Calculated properties

PdAuSn8 [C222], +3% uniaxial strain along [010], other dimensions held by DFT-LDA => N(E) within ~0.2 eV of E_F 0.406 states/eV per atom, E_strain 5.661 meV/atom, axial stress under uniaxial loading (tensile positive) 2.446 GPa
NiAs-type NiBi [P63/mmc] by GGA-PBE => N(E) within ~0.2 eV of E_F 0.628 states/eV per atom, average band velocity magnitude at E_F 6.260 10⁵ m/s
TaWC2 [Pmm2], +1% biaxial strain in the (001) plane by r²SCAN => N(E) within ~0.2 eV of E_F 0.607 states/eV per atom, average band velocity magnitude at E_F 3.747 10⁵ m/s, E_strain 4.949 meV/atom, mean in-plane stress σ_∥ (positive = tensile) 7.253 GPa
TaCu [C2/m], -1% biaxial strain in the (010) plane by GGA-PBE => N(E) within ~0.2 eV of E_F 0.734 states/eV per atom, E_strain 2.110 meV/atom, mean in-plane stress σ_∥ (positive = tensile) -2.166 GPa
Ta2SiSe2, 2D form by PBE+rVV10L => N(E) within ~0.2 eV of E_F 0.341 states/eV per atom
BaTi2SnS6 [P4/mmm], at 0.5 GPa by GGA-PBEsol (remark: doubtful) => N(E) within ~0.2 eV of E_F 0.261 states/eV per atom
Ba2NbTiO6 [P4/mmm], -2% biaxial strain in the (110) plane by GGA-PBEsol => N(E) within ~0.2 eV of E_F 0.194 states/eV per atom, E_strain 12.55 meV/atom, mean in-plane stress σ_∥ (positive = tensile) -7.696 GPa
CdCrS2 [R3m] by r²SCAN => N(E) within ~0.2 eV of E_F 0.490 states/eV per atom, average band velocity magnitude at E_F 2.946 10⁵ m/s, degree of spin polarisation around E_F 100 %, highest spin moment of any atom 3.663 μ_B
D022 VAl3 by PW91 (remark: doubtful) => N(E) within ~0.2 eV of E_F 0.206 states/eV per atom
TaS2, 2D form, +0.8% biaxial strain in its plane by GGA-PBE => N(E) within ~0.2 eV of E_F 0.771 states/eV per atom, E_strain 1.956 meV/atom, mean in-plane 2D stress (positive = tensile) 1.220 N/m
CuPt-ordered In0.5Ga0.5Sb [R3m] by GGA-PBE (remark: doubtful) => N(E) within ~0.2 eV of E_F 0.028 states/eV per atom
ordered Sn0.5Ge0.25Si0.25 [Pmm2] by revTPSS (remark: doubtful) => N(E) within ~0.2 eV of E_F 0.061 states/eV per atom
half-Heusler MgAuSn by GGA-PBEsol => N(E) within ~0.2 eV of E_F 0.339 states/eV per atom, average band velocity magnitude at E_F 10.09 10⁵ m/s, orientationally averaged unscreened plasma frequency 6.624 eV, ρ × λ (directional average) 12.09 10⁻¹⁶ Ω m²
ordered Si0.5Ge0.5 [R-3m], on the lattice of SiSn by GGA-PBEsol => N(E) within ~0.2 eV of E_F 0.049 states/eV per atom, Voigt–Reuss–Hill shear modulus 37.89 GPa, aggregate Young's modulus Y (VRH) 71.88 GPa, elastic stiffness constant C11 81.09 GPa, elastic stiffness constant C12 1.35 GPa, elastic stiffness constant C13 -7.78 GPa
ordered SnS1.5Se0.5 [P3m1] by PBE+D3(BJ) (remark: doubtful: it relaxed to a cell whose proportions differ from the given one's by over 8%) => N(E) within ~0.2 eV of E_F 0.362 states/eV per atom
Nb2FePt3 [R-3m], on the lattice of Hf2FePt3 by GGA-PBEsol => N(E) within ~0.2 eV of E_F 1.338 states/eV per atom, degree of spin polarisation around E_F -12.39 %, highest spin moment of any atom 2.607 μ_B
TaNbMn2Ru4 [R-3m], -3% biaxial strain in the (0001) plane by GGA-PBE => N(E) within ~0.2 eV of E_F 0.742 states/eV per atom, degree of spin polarisation around E_F 68.76 %, highest spin moment of any atom 3.399 μ_B, E_strain 37.62 meV/atom, mean in-plane stress σ_∥ (positive = tensile) -13.73 GPa
HfSi2 [Fm-3m] by GGA-PBEsol => N(E) within ~0.2 eV of E_F 0.691 states/eV per atom, average band velocity magnitude at E_F 4.619 10⁵ m/s, ΔE (vs. Cmcm phase) 865.2 meV/atom
TaNb2Ru3 [P4/mmm], -3.6% biaxial strain in the (100) plane by GGA-PBE => N(E) within ~0.2 eV of E_F 1.175 states/eV per atom, E_strain 36.41 meV/atom, mean in-plane stress σ_∥ (positive = tensile) -7.130 GPa
HfAu [Pm-3m] by GGA-PBE => N(E) within ~0.2 eV of E_F 1.241 states/eV per atom, average band velocity magnitude at E_F 3.843 10⁵ m/s, elastic stiffness constant C11 138.8 GPa, elastic stiffness constant C12 150.9 GPa, elastic stiffness constant C44 32.93 GPa
TiMo [Pm-3m] by DFT-LDA => N(E) within ~0.2 eV of E_F 1.749 states/eV per atom, average band velocity magnitude at E_F 4.123 10⁵ m/s
PbAu2ZrSe4 [Imm2] by r²SCAN => N(E) within ~0.2 eV of E_F 0.175 states/eV per atom
Sn3Si3C2 [P3m1], on the lattice of Ge3Si3C2 by WC => N(E) within ~0.2 eV of E_F 0.411 states/eV per atom
CoNiSi2 [Pmm2], +4.5% shear strain between [001] and [010] by GGA-PBE => N(E) within ~0.2 eV of E_F 0.376 states/eV per atom, average band velocity magnitude at E_F 3.882 10⁵ m/s, degree of spin polarisation around E_F -30.54 %, highest spin moment of any atom 0.349 μ_B, E_strain 9.837 meV/atom, shear stress σ_s 6.050 GPa
Heusler Ni2ZnGe, at 6 GPa by PBE+SOC => N(E) within ~0.2 eV of E_F 0.446 states/eV per atom, average band velocity magnitude at E_F 6.710 10⁵ m/s
AgCu5Al2 [Amm2] by RPBE (remark: doubtful: the k-mesh, or the interpolation on it, may be too coarse) => N(E) within ~0.2 eV of E_F 0.309 states/eV per atom
ordered TaAs0.5P0.5 [Imm2], +1.6% biaxial strain in the (100) plane, other dimensions held by GGA-PBE (remark: doubtful: the k-mesh, or the interpolation on it, may be too coarse) => N(E) within ~0.2 eV of E_F 0.136 states/eV per atom
In2F [P-3m1] by GGA-PBEsol => N(E) within ~0.2 eV of E_F 0.257 states/eV per atom, average band velocity magnitude at E_F 10.92 10⁵ m/s
CoFePt3Ni3 [P-4m2] by MS2 => N(E) within ~0.2 eV of E_F 0.502 states/eV per atom, degree of spin polarisation around E_F -40.42 %, highest spin moment of any atom 3.244 μ_B
ordered Pt2Ge0.5Si0.5 [C2/m] by GGA-PBEsol => N(E) within ~0.2 eV of E_F 0.251 states/eV per atom
Ti3Nb [Amm2] by MS2 => N(E) within ~0.2 eV of E_F 1.483 states/eV per atom, average band velocity magnitude at E_F 2.710 10⁵ m/s
LiNbO3-type InFeO3, +1% biaxial strain in the (11-20) plane by GGA-PBEsol (remark: not the ground state) => N(E) within ~0.2 eV of E_F 0.746 states/eV per atom, degree of spin polarisation around E_F -65.70 %, highest spin moment of any atom 2.775 μ_B